zinc blende ZnTe, Mn at an interstitial site
functional: hybrid DFT (HSE06)
closest manganese–zinc distance, charge state +2: 2.80 Å